monoclinic LiBa₃IrO₆ [C2/c] / r2SCAN / computed Eg^dir: 0.49 eV
monoclinic Cs₂MnCl₄ (dicesium manganese tetrachloride) [P2₁/m] / HSE06 / computed Eg^dir: 5.35 eV
monoclinic Mg₂HfSnN₄ [P2/m] / r2SCAN / computed Eg^dir: 2.21 eV / computed Eg^SOC: 2.14 eV
monoclinic Zn₂VWO₆ [P2₁/c] / HSE06 / computed Eg^dir: 1.38 eV